Simulation summary

Task: estimate the r²SCAN result for an O atom (bonded to 4 In; 2.55 Å from the defect) at interstitial H (charge -1; as a hydroxyl; nearest metals In at 2.4 Å, Ga at 2.5 Å, In at 2.5 Å, In at 2.6 Å and Zn at 2.7 Å) in amorphous InGaZnO_x (In/Ga/Zn molar ratio 4/1/1) (remark: not checked against measurements; a learned potential made the glass; it may ionize in a larger cell; metals trap two of the electrons, and in HSE06 such forms are almost never as stable as charge +1; includes a lasting rearrangement of the glass; without the cell's charged background, about 0.2 eV higher per unit of positive charge; with the core hole its sign may differ).
Answer: initial-state chemical shift of the O 1s binding energy from its mean in the defect-free film 0.21 eV and initial-state O 1s core-level shift (CLS) from the same atom's binding energy in the pristine structure 0.16 eV

Q: What does HSE06 give for interstitial Mn in zinc-blende SiGe [F-43m] (an ordered alloy, charge +1, spin 2, about C3v symmetry, nucleus: Ge with 4 Si at 2.40 Å, 4.8 Å from the atom with the most spin) (remark: the isotropic part lacks core polarization)?
A: The germanium-73 hyperfine tensor eigenvalue closest to zero is 2.44 MHz, the ⁷³Ge hyperfine principal value A2 (ordered by magnitude) is 2.63 MHz and the ⁷³Ge A-tensor eigenvalue of largest magnitude is 2.63 MHz.

Task: estimate the r²SCAN+rVV10 result for a 4-atom Cu nanocluster on the Si(100)-(2×1) surface whose dimer atoms are each terminated by one H (lowest-energy 3D or upright configuration) (remark: an atom lies within the surface).
Answer: Bader net charge on the supported cluster (positive = electron-deficient) -0.31 e

Task: estimate the RPBE on r²SCAN geometries result for the recoil ejection of WH from the surface of (110)-oriented tungsten with 21.2 × 10¹⁴ hydrogen atoms/cm² added to its bare surface (collective kick of the WH unit (shared ligands in) along the surface normal, outward, 10 W–W, 3 W–H and 1 H–W bonds to the surface, W at −1.21 Å relative to the highest atom, 0.85 nm² cell, 0 K) (remark: the same calculation in r2SCAN missed its lab check on differences between elements' cohesive energies).
Answer: frozen-fragment dissociation energy for loss of neutral WH 10.45 eV

Q: What does optB88-vdW//rev-vdW-DF2 give for the reaction SiH3N(CH3)2* → N(CH3)2* + SiH3* on Si-terminated CoSi2(111) precovered with 2.7 Me-amd per nm² (1.49 nm² cell, Me-amd: N,N'-dimethylacetamidinate) (remark: the same calculation in rev-vdW-DF2 missed its lab check on clean surfaces' barriers; the layer has a lower arrangement that the search missed; the layer rearranges into a higher form than its reference, and a lower one may exist; only an estimate, as no saddle converged)?
A: The saddle-point energy with respect to the gaseous reactant is 0.63 eV.

Task: estimate the r²SCAN+rVV10 result for MoCl₅ adsorbed on α-cristobalite SiO₂(101) with 4.9 Si-CH₃ per nm² (molecular adsorption, coverage 0.61 nm⁻²) (remark: at best metastable, as a reacted form is lower in r2SCAN+rVV10).
Answer: smallest interatomic distance between non-bonded adsorbate Cl and surface H atoms 2.79 Å and largest Δd(Mo-Cl) on adsorption 0.072 Å

Q: What does DD-RSH-CAM give for Ce on Ga's site in Ga3AlP4 [P-43m] (an ordered alloy)?
A: The shortest Ce–P bond length, q = 0 is 2.72 Å and the off-center distance of the Ce dopant, charge state 0 is 0.18 Å.

Q: What does r²SCAN give for an In atom (bonded to 6 O; to 5 O without the defect; 2.83 Å from the defect) at interstitial H (charge -1; as a hydroxyl; nearest metals Ga at 2.5 Å, Ga at 2.6 Å, In at 2.6 Å, Ga at 2.8 Å and In at 2.8 Å) in amorphous In-Ga oxide (In:Ga = 1:2) (remark: not checked against measurements; a learned potential made the glass; metals trap two of the electrons, and in HSE06 such forms are almost never as stable as charge +1; includes a lasting rearrangement of the glass; without the cell's charged background, about 0.2 eV higher per unit of positive charge; with the core hole its sign may differ)?
A: The initial-state chemical shift of the In 1s binding energy from its mean in the defect-free film is 0.27 eV and the initial-state In 1s core-level shift (CLS) from the same atom's binding energy in the pristine structure is 0.28 eV.

Q: What does r²SCAN on r²SCAN+rVV10 geometries give for γ-InSe (R3m) with Si on 3.12% of the In sites (5.3×10²⁰ cm⁻³) (bulk layered crystal, periodic array of neutral dopants, site beside 3 Se and 1 In (in its layer's upper half, along z), at the undoped r2SCAN+rVV10 lattice, site symmetry 3m, no spin-orbit coupling) (remark: the same calculation in HSE06 missed its lab check; another form is close in energy, and other methods may prefer it)?
A: The calculated shift in band-gap energy when the undoped host is given as many electrons, balanced by a uniform positive background charge is -0.005 eV.

Q: What does harmonic transition-state theory on r²SCAN+rVV10//rev-vdW-DF2 give for dissociation of adsorbed SiH₃N(CH₃)₂ into adsorbed SiH₂N(CH₃)₂ and adsorbed H on Ni-terminated δ-Ni₂Si(100), axes ordered b < a < c, at a CH₂CHCH₂ precoverage of 2.9 nm⁻² (in-plane cell area 1.05 nm²) (remark: the same calculation in rev-vdW-DF2 missed its lab check on clean surfaces' barriers; the layer rearranges into a higher form than its reference, and a lower one may exist; may be too fast, as any rise to the separated fragments isn't counted)?
A: The log10 of the reactive sticking probability at 300 °C, assuming no blocking by the layer is 0.0.

Task: estimate the rev-vdW-DF2//r²SCAN+rVV10 result for the reaction HCl(g) → HCl(surface, split or whole) on HCl-modified AlN(0001) (1.0 HCl adsorbed per nm², top Al initially 75% NH₂-capped and 25% NH₃-capped) (surface area of 1.00 nm² per cell) (remark: not checked against measurements; a rebuilt layer, which a real surface needn't reach; the polar slab has an unscreened field).
Answer: integral reaction energy at this coverage, averaged from zero coverage -1.36 eV

Q: What does r²SCAN + one-dimensional multiphonon theory with HSE06 coupling give for the F–H complex (F(O)–Hᵢ) in corundum (Al₂O₃) (N↑ − N↓ equivalent to 1 μB at q = +1 and 0 μB at q = 0) (remark: one charge is never the lowest (negative U); one vibration describes it poorly; other routes probably dominate; such values missed their lab check badly, and real capture can be far faster)?
A: The direct MPE electron capture cross section at 300 K (initial charge +1) is 1.1e-16 cm².

Task: estimate the r²SCAN with HSE06 band edges result for an Ag-for-Ge substitution in α-quartz GeO₂ (remark: less sure for a partly filled d or f shell; the host's gap may be too narrow).
Answer: acceptor ionization energy (0/-) 2.48 eV, (0/-) defect level below the bottom of the conduction band 3.00 eV, (-/2-) defect level above the top of the valence band 4.28 eV and (-/2-) defect level below the bottom of the conduction band 1.21 eV

Task: estimate the DD-r²SCAN result for the Si–W complex (Si(Hf)–W(Hf)) in monoclinic HfO₂ (N↑ − N↓ equivalent to 0 μB at q = +2 and 1 μB at q = +1) (remark: the host also self-traps holes; such values missed their lab check).
Answer: free-to-bound emission linewidth at 0 K (hole capture in charge state +1) 0.54 eV

Q: What does transition-state theory with Eckart tunneling on ωB97M-V//ωB97X-D3(BJ) give for the gas-phase ligand exchange Zr(N(CH₃)₂)4 + BH₃ → ZrH(N(CH₃)₂)3 + BH₂N(CH₃)₂ (remark: not checked against measurements; in ωB97M-V at 300 °C it's limited by collisions, so only an upper bound; a lower saddle may exist; overstated, as the saddle lies below the reactants; the pair may be trapped as a complex)?
A: The log₁₀[k∞(100 °C)/(cm³ molec⁻¹ s⁻¹)] is -9.2, the log₁₀[k∞(200 °C)/(cm³ molec⁻¹ s⁻¹)] is -9.2, the log₁₀[k∞(300 °C)/(cm³ molec⁻¹ s⁻¹)] is -9.1 and the log₁₀[k∞(400 °C)/(cm³ molec⁻¹ s⁻¹)] is -9.1.

Q: What does rev-vdW-DF2//r²SCAN+rVV10 give for Ti(NMe2)4 adsorbed on bare GaN(10-10) (molecular adsorption, coverage 1.01 nm⁻²) (remark: not checked against measurements; partly dissociated, with a bond stretched by over 18%)?
A: The electronic adsorption energy ΔE_ads, exothermic negative is -3.45 eV.

Q: What does HSE06 (relaxed in HSE06) + transition-state theory with r²SCAN prefactors give for interstitial hydrogen in amorphous indium gallium zinc oxide (In:Ga:Zn = 3:1:2) (N = 168 atoms, sample 5) (remark: a learned potential made the glass; the activation energy is too high, to judge by measurements)?
A: The lg(D0 / cm² s⁻¹), charge state +1, Arrhenius fit over 100–400 °C is -1.5.

Task: estimate the r²SCAN result for an unsupported Ø 1.35 nm nanowire with [21̄1̄0] axial orientation, made of Al3 Ir1 [P6₃/mmc] (wire stoichiometry Al₃₀Ir₁₀, 40 atoms in the 1D unit cell, temperature 300 K, axial current flow) (remark: not checked against measurements).
Answer: ballistic electrical conductance for a chemical potential shift of -0.2 eV 9.08 G₀, ballistic electrical conductance for a chemical potential shift of -0.1 eV 9.19 G₀, ballistic electrical conductance for a chemical potential shift of +0.1 eV 6.76 G₀ and ballistic electrical conductance for a chemical potential shift of +0.2 eV 7.06 G₀

Q: What does r²SCAN give for an In atom (bonded to 5 O; 3.75 Å from the defect) at an O vacancy (charge 0; the missing O was bonded to 3 In; nearest metals In at 1.6 Å, In at 1.7 Å, In at 2.0 Å and In at 3.8 Å) in amorphous In-Zn oxide (In:Zn = 5:1) (remark: such values missed their lab check, which had only other elements; a learned potential made the glass; the sign means little, as η is near 1)?
A: The ¹¹⁵In NMR quadrupolar coupling parameter C_Q is 89 MHz and the EFG asymmetry parameter η is 0.98.

Task: estimate the LAK on r²SCAN geometries result for a Ga atom (neighbours O at 1.80, 1.84, 1.85 and 1.89 Å; nearest metal Ga at 2.95 Å; 4.45 Å from the defect) at an O vacancy (charge +1; the missing O was bonded to 2 Ga and 1 Zn; nearest metals Ga at 1.6 Å, Zn at 1.8 Å, Ga at 3.1 Å, Zn at 3.3 Å and Ga at 3.5 Å) in amorphous Ga-Zn-O with Ga:Zn = 2:1 (remark: a learned potential made the glass; this form is never the stable one in HSE06).
Answer: integrated s spin density within the atom's PAW sphere 0.004 electrons, p component of the local spin magnetization in the PAW sphere 0.004 electrons and d spin density integrated over the atom's PAW sphere 0.001 electrons

Q: What does r²SCAN give for Ti at the Rh(111)/TaN(0001) coincidence interface with N-terminated WC-type TaN (interfacial solute density of one atom per 1.00 nm², 16:13 surface cells in coincidence at 13.9°, TaN side strained by 1.5% and 1.5%) (remark: not checked against measurements; an idealized interface, with no sites tried inside the TaN; the host has moments that may be an artifact; the fracture surfaces are metastable)?
A: The E_seg^FS, solute from a bulk substitutional site in Rh to the TaN fracture surface (negative = binding) is -1.43 eV.

Task: estimate the r²SCAN with a full core hole result for an O atom (of a hydroxyl; neighbours Zn at 1.91 Å (which has 4 O), In at 2.18 Å (6 O); H at 0.973 Å; 0.97 Å from the defect) at interstitial H (charge +1; as a hydroxyl; nearest metals Zn at 2.4 Å, Ga at 2.6 Å, In at 2.7 Å, Ga at 2.9 Å and Ga at 3.3 Å) in amorphous InGaZnO_x (In/Ga/Zn molar ratio 1/4/1) (remark: such values missed their lab check; a learned potential made the glass).
Answer: defect-induced shift of the same atom's O K-edge onset 1.18 eV and O K-edge XANES centroid shift (same atom, with defect minus without) 0.61 eV

Task: estimate the r²SCAN result for boundary diffusion of Cr in hcp Ru along the (101̄2)[12̄10] symmetric tilt boundary (remark: this method missed its lab check; may depend on the cell's width).
Answer: activation energy difference relative to bulk diffusion, along the easiest direction -1.31 eV and Qgb − Qv + E_seg (minimum over directions, E_seg < 0 for segregation) -1.72 eV

Q: What does LAK on r²SCAN geometries give for a Zn atom (bonded to 5 O; 3.89 Å from the defect) at an O vacancy holding one H (charge +1; as H on metal; the missing O was bonded to 4 Zn; nearest metals Zn at 1.9 Å, Zn at 2.0 Å, Zn at 2.2 Å, Zn at 2.3 Å and Zn at 2.7 Å) in amorphous In-Zn-O with In:Zn = 1:5 (remark: such values missed their lab check; a learned potential made the glass)?
A: The zinc-67 quadrupolar coupling C_Q is 10.2 MHz.